First-principles data

| Formula | System | Theory | Remark | Result |
|---|---|---|---|---|
| CH₃C(CH₂)N adsorbed on the Si-terminated (101̄1) surface of hexagonal MoSi₂ | - | rev-vdW-DF2 | this method missed its lab check | formation energy (against CH4(g), NH3(g) and H2(g)) 2.02 eV |
| flake-C13 adsorbed on Rh(111) | flake-C13: three fused rings of six bare carbon atoms, around one that they share | RPBE//rev-vdW-DF2 | the same calculation in rev-vdW-DF2 missed its lab check | formation energy (against CH4(g) and H2(g)) 25.10 eV |
| W(CH₃)Br adsorbed on the W(110) surface | - | r²SCAN+rVV10//rev-vdW-DF2 | the same calculation in rev-vdW-DF2 missed its lab check | formation energy (against W(s), HBr(g), CH4(g) and H2(g)) -1.35 eV |
| CH3CHC adsorbed on Si-terminated TiSi(210) (axes b < c < a) | - | r²SCAN+rVV10//rev-vdW-DF2 | the same calculation in rev-vdW-DF2 missed its lab check | formation energy (against CH4(g) and H2(g)) 3.06 eV |
| interstitial fluorine in amorphous indium gallium zinc oxide (In:Ga:Zn = 2:1:2) | at a site where it rests at charge -1 as a fluoride ion, with F bonded to Zn at 2.06 Å, Zn at 2.09 Å, In at 2.37 Å, Fermi level at the conduction band minimum, against ½F2 | DD-PBE0 | a learned potential made the glass; not checked against measurements; one site in one model | formation energy (charge -1) -3.22 eV |
| interstitial O in non-crystalline In-Zn oxide of metal ratio In:Zn = 1:5 | at a site where it rests at charge 0 as a peroxide ion, with O bonded to Zn at 2.05 Å, In at 2.39 Å, and O bonded to Zn at 2.03 Å, Zn at 2.22 Å, Fermi level at the conduction band minimum, against ½O2 | HISS | a learned potential made the glass; not checked against measurements, and a related check on crystals missed; a single hole may be bound too weakly; one site in one model | formation energy (charge -1) 0.16 eV |
| Ru(chd) adsorbed on Ru(0001) precovered with 1.9 C6H6 per nm² | 1.59 nm² cell, chd: 1,3-cyclohexadiene | RPBE//rev-vdW-DF2 | the same calculation in rev-vdW-DF2 missed its lab check on clean surfaces | formation energy (against Ru(s), CH4(g) and H2(g)) 8.14 eV |
| CHCHC adsorbed on Si-terminated HfSi(210) (axes b < c < a) | - | RPBE//rev-vdW-DF2 | the same calculation in rev-vdW-DF2 missed its lab check | formation energy (against CH4(g) and H2(g)) 4.37 eV |